Computed values

Si(NH₂)₂(OH)-NH₂ + N(CH₃)₄⁺/OH⁻ reaction in water (Si–N cleavage, silicon nitride cluster model), 3 additional explicit water molecules, 1 M preassociated etchant, associative pathway | ωB97M-V/SMD//B3LYP-D4 (remark: this method missed its lab check; the change with temperature is unreliable; ωB97M-V's Si-N barriers are far below those from measured etch rates) | Gibbs energy of activation at 80 °C taken as the largest increase from the reactants or any preceding minimum 71.8 kJ mol⁻¹ | log10 of the Eyring rate constant per bond (s⁻¹) at 80 °C and 1 M preassociated etchant 2.3
a-CaMgSi₂O₆, one Ar atom, static structure, most stable location in one simulation box, center-to-nearest-atom distance in undisturbed glass: 2.84 Å, shortest contact: Ar···O 2.93 Å | r2SCAN+rVV10 (remark: a learned potential made the glass) | Bader atomic charge Q(Ar) -0.02 e | maximum displacement magnitude among the glass matrix atoms 0.11 angstrom | host strain energy 0.02 eV
amorphous Ga₂O₃, O atom (bonded to 3 Ga; 2.83 Å from the defect) at an O vacancy (charge 0; the missing O was bonded to 3 Ga; nearest metals Ga at 1.4 Å, Ga at 1.6 Å, Ga at 2.3 Å, Ga at 3.1 Å and Ga at 3.6 Å) | HSE06 on r2SCAN geometries (remark: such values missed their lab check; a learned potential made the glass) | ¹⁷O QCC (C_Q) 6.60 MHz
ordered Hf₀.₅Zr₀.₅O₂ (Pc, no. 7), Sr–vacancy complex (Sr_Hf–Va_O), polar orthorhombic phase, Hf and Zr in alternate (001) planes, charge -1, spin 1/2, on the O site with 2 Hf and 1 Zr at a mean 2.11 Å, about C1 symmetry, nucleus: Sr with 7 O at 2.33 to 2.89 Å, part of the defect, 3.67 Å from the atom with the most spin | DFT-HSE06 (remark: the isotropic part lacks core polarization) | smallest-magnitude principal value of the ⁸⁷Sr hyperfine tensor -51.6 MHz | ⁸⁷Sr principal hyperfine coupling constant of intermediate magnitude -51.9 MHz | largest-magnitude principal value of the ⁸⁷Sr hyperfine tensor -71.4 MHz
the reaction Mo(C6H6)* → Mo(cyclo[CCHCHCHCHCH])* + H* on Mo/Si-terminated tetragonal MoSi2(110) | rev-vdW-DF2 (remark: this method missed its lab check) | forward activation barrier from the adsorbed reactant 1.02 eV
adsorbate-free amorphous InGaZnO₄, one impact of a neutral 5 eV H atom, θ = 0°, aim point 0.1 Å from the topmost In atom, impact parameters 1.69 Å to O at the top and 0.10 Å to In at 1.2 Å below the top, T = 0 K, depth positive below the host's topmost atom and negative above | r2SCAN molecular dynamics (remark: one trajectory, not a mean; a learned potential made the glass) | potential energy gain after 0.3 fs -0.04 eV | potential energy gain after 2.3 fs -0.09 eV | potential energy gain after 4.3 fs -0.13 eV | potential energy gain after 6.4 fs 0.54 eV | potential energy gain after 8.6 fs 4.92 eV | potential energy gain after 10.2 fs 1.62 eV
Si–O bond cleavage in the silicon oxynitride cluster model Si(OH)₃-OSi(NH₂)₃ by H₃PO₄ in aqueous solution, plus 3 explicit H2O, etchant conc. 1 M, proceeding associatively | ωB97M-V/C-PCM//B3LYP-D4 (remark: this method missed its lab check; the change with temperature is unreliable) | log10 of the reaction rate per bond in 1/s from the Eyring equation at 80 °C with 1 M etchant 2.2 | log10 of the reaction rate per bond in 1/s from the Eyring equation at 160 °C with 1 M etchant 3.7
N(CH₃)₃ adsorbed on Al/Cu-terminated η2-CuAl (001) (b < c < a axis convention) | RPBE//rev-vdW-DF2 (remark: the same calculation in rev-vdW-DF2 missed its lab check) | energy of adsorption (negative = exothermic) -0.41 eV | formation energy E_f with respect to gaseous CH₄, NH₃ and H₂ 2.75 eV
H-Si(110) surface with each top Si atom singly terminated, etch step (*Si)(*SiH)2SiH + Br2(g) → (*Si)(*SiH)2SiBr + HBr(g) (Br2 replacing H), lateral cell size: 1.25 nm² | HSE06-D3(BJ)//r2SCAN+rVV10 (remark: its k-points omit Γ, so the gap may be too wide) | calculated thin-slab bandgap (before the etch step, surface states included) 2.51 eV | vacuum-referenced highest occupied eigenvalue of the slab prior to the step -5.54 eV | vacuum-aligned LUMO level of the starting slab -3.03 eV | calculated post-step slab gap (thin slab, incl. surface states, free of gaseous products) 2.51 eV | highest occupied energy level of the slab relative to vacuum after the reaction step and removal of any gaseous product -5.71 eV | slab LUMO energy vs. vacuum after reaction, with any gas-phase product removed -3.20 eV
reaction Co(CH₂CHCH₂)(CO)₃* → Co(CH₂CHCH₂)(CO)₂* + CO* on Si-terminated CoSi₂(111) whose surface already holds 2.7 N(CH₃)₂ per nm², periodic surface cell of 1.49 square nanometres | harmonic transition-state theory on r2SCAN+rVV10//rev-vdW-DF2 (remark: the same calculation in rev-vdW-DF2 missed its lab check on clean surfaces' barriers; the path may rise further; any barrier to entering the layer is left out; only an estimate, as no saddle converged; may be too fast, as any rise to the separated fragments isn't counted) | log10 of the reactive uptake coefficient at 300 °C, excluding site blocking by the layer -2.1
an extra Ga atom in amorphous Ta40W35Si25, relaxed from the largest voids, mean over sites | RPBE on r2SCAN geometries (remark: the same calculation in r2SCAN missed its lab check; a learned potential made the glass; other atoms move most in some hops; some hops don't start from their lowest state; an estimate, as the glass settled further at some sites; the glass settled further at some sites; single hops understate the barrier to diffusion) | E_sol(TS) of the lowest-barrier hop, ref. bulk Ga 1.93 eV
HfB₂ (P6/mmm, no. 191), O diffusing interstitially | DFT-r2SCAN (remark: not checked against measurements) | migration energy for three-dimensional diffusion excluding zero-point energy 1.05 eV | ZPE-corrected migration barrier for 3D diffusion 1.01 eV
bare WC(0001), ending in W, ordered monolayer of the amine C18H39N (R-NH2 → RNH2*, R = octadecyl), 4.55 molecules/nm², 1 per cell | BEEF-vdW on rev-vdW-DF2 geometries (remark: this kind of calculation missed its lab check; such changes were mostly too negative) | coating-induced work function change -2.78 eV
aminated (001) surface of monoclinic HfO₂ with 3.8 bridging NH₂ and 3.8 bridging OH groups per nm², C atom (in C7H5CoO2; bonded to O and Co, and to N of the surface) of reacted CoCp(CO)2 (turned into C7H7CoNO2 (with NH2 from the slab, on Hf)), surface coverage 0.95 nm⁻² | r2SCAN+rVV10 (remark: the surface is metastable, as it has a lower form; other products may be lower) | r(C-O) 1.31 angstrom | r(C-Co) 1.84 angstrom | bond length between adsorbate C and surface N 1.33 angstrom | height relative to the topmost heavy atom of the surface before adsorption 1.2 angstrom
Mo (Im-3m), cleavage through a sheet of Ti on Mo sites in the (100) plane, 2.52 Ti per nm² or 1 per 4 primitive cells of the plane, neutral cell, cut between atomic planes 1.58 Å apart, with Ti in the crystal before cleaving | DFT-r2SCAN (remark: r2SCAN probably overstates the clean faces' magnetism) | partial charge on titanium from Bader analysis 1.16 e | shortest Ti-Mo interatomic distance 2.739 angstrom | out-of-plane expansion at the sheet 0.00 angstrom
amorphous In-Ga-Zn oxide (In:Ga:Zn = 2:1:3), O atom (bonded to 3 In and 1 Zn; 3.80 Å from the defect) at an O vacancy (charge 0; the missing O was bonded to 2 In and 2 Zn; nearest metals In at 1.6 Å, Zn at 1.8 Å, In at 2.3 Å, Zn at 2.5 Å and Zn at 3.4 Å) | DFT-r2SCAN (remark: not checked against measurements; a learned potential made the glass; with the core hole its sign may differ) | O 1s binding energy shift without final-state effects, relative to the O average in the defect-free film 0.12 eV | ΔE_B(O 1s, initial state) with respect to the same site in the defect-free cell 0.17 eV